DFT results

Mo6C5 (C2/m) by PET-OMAD-S (machine-learned potential) → average volume per atom 10.7 Å^3/atom